Simulation summary

| crystal | space group | system | method | remark | defect formation energy [eV] |
|---|---|---|---|---|---|
| NbNiSi$_{2}$ | #129 | Vac$_{Si}^{×}$ (4-fold site), 32-atom host supercell, chemical potentials taken from the elemental phases | PET-OMat-S (machine-learned potential) | - | 2.59 |
| ordered Ti$_{5}$Ge$_{1.5}$Si$_{1.5}$ | #38 | Vac$_{Ti}^{×}$ (next to 2 Ge, 3 Si and 10 Ti), 32-atom host supercell, chemical potentials taken from the elemental phases | vdW-DF-cx | doubtful: it includes the strain energy of another functional's geometry | 3.55 |
| Al$_{2}$Fe$_{3}$V$_{3}$ | #160 | neutral vanadium-on-aluminum antisite (next to 7 Fe and 7 V), 32-atom host supercell, chemical potentials taken from the elemental phases | DFT-r2SCAN | doubtful | 1.03 |
| ordered Ge$_{1.5}$Si$_{1.5}$N$_{4}$ | #9 | Vac$_{N}^{×}$ (site 6 of 8), 28-atom host supercell, chemical potentials taken from the elemental phases | DFT (LDA) | doubtful: it includes the strain energy of another functional's geometry | 4.84 |